Simulation summary

LaO2 (Fm-3m), at 4 GPa; rSCAN; average DOS within approximately ±0.2 eV of the Fermi level 1.783 states/eV per atom; average Fermi velocity 1.740 10⁵ m/s
Pt6GeSi2 (P-62m), -3% uniaxial strain along [11-20]; TPSS; average DOS within approximately ±0.2 eV of the Fermi level 0.212 states/eV per atom
HfMoTiN3 (Imm2); PBEsol; average DOS within approximately ±0.2 eV of the Fermi level 0.399 states/eV per atom
Sr2MnFeO6 (P4/mmm), -0.8% biaxial strain parallel to (100); PBEsol; average DOS within approximately ±0.2 eV of the Fermi level 0.313 states/eV per atom; spin polarisation in the vicinity of the Fermi level 29.13 %; maximum site-projected spin moment 2.783 μB; elastic strain energy 1.761 meV per atom; average in-plane normal stress (+ tensile, − compressive) -2.884 GPa
CuZnO2 (R3m); PBE; average DOS within approximately ±0.2 eV of the Fermi level 0.640 states/eV per atom; average Fermi velocity 2.354 10⁵ m/s
Ge2Ga2Te5 (P-3m1); PBE; average DOS within approximately ±0.2 eV of the Fermi level 0.425 states/eV per atom
C54 TiGe2 (Fddd), +3.6% shear strain between [010] and [001]; PBE; average DOS within approximately ±0.2 eV of the Fermi level 0.358 states/eV per atom
NbN (Fm-3m), on the lattice of HfN; revPBE; average DOS within approximately ±0.2 eV of the Fermi level 0.539 states/eV per atom; average Fermi velocity 7.720 10⁵ m/s
Ru (Fm-3m); r2SCAN; average DOS within approximately ±0.2 eV of the Fermi level 1.042 states/eV per atom; average Fermi velocity 7.072 10⁵ m/s; G_H 198.3 GPa; isotropic Young's modulus in the Voigt–Reuss–Hill (VRH) scheme 496.7 GPa; C11 507.4 GPa; C12 247.8 GPa [experiment: Ru (hcp, P63/mmc): shear modulus 173 GPa (298 K, annealed), Young's modulus 414 GPa (293 K, static)]
gold (Au) (Fm-3m); LDA; average DOS within approximately ±0.2 eV of the Fermi level 0.273 states/eV per atom; average Fermi velocity 13.86 10⁵ m/s; G_H 30.68 GPa; isotropic Young's modulus in the Voigt–Reuss–Hill (VRH) scheme 87.36 GPa; C11 208.0 GPa; C12 182.5 GPa [experiment: shear modulus 27 GPa (approximate value), Young's modulus 78 GPa (isotropic), C11 196 GPa (single crystal), C12 162.98 GPa (single crystal, 296.5 K)]
NiCu2Li (P4/mmm), in the unit cell of NiCu2Zn; PBEsol; average DOS within approximately ±0.2 eV of the Fermi level 0.461 states/eV per atom; average Fermi velocity 5.026 10⁵ m/s; maximum site-projected spin moment 0.000 μB
Ti5C2N3 (R-3m), +2% biaxial strain parallel to (0001); PBE; average DOS within approximately ±0.2 eV of the Fermi level 0.305 states/eV per atom
LiBe2SiGe (P4/nmm); LDA; average DOS within approximately ±0.2 eV of the Fermi level 0.202 states/eV per atom
SnReSTe3 (P3m1); r²SCAN+rVV10; average DOS within approximately ±0.2 eV of the Fermi level 0.615 states/eV per atom
TaWCN (P4/mmm); rSCAN; average DOS within approximately ±0.2 eV of the Fermi level 0.487 states/eV per atom; average Fermi velocity 6.710 10⁵ m/s
HfZrN2 (Pmmn), +2% biaxial strain parallel to (001); SCAN (remark: doubtful); average DOS within approximately ±0.2 eV of the Fermi level 0.275 states/eV per atom